Simulation summary

According to SevenNet-l3i5 (machine-learned potential), H$_{i}$[0] in beta-N$_{4}$Si$_{3}$ [P6$_{3}$/m] (Si-rich limit, 28-atom supercell) has a ΔE$_{f}$ of 1.22 eV.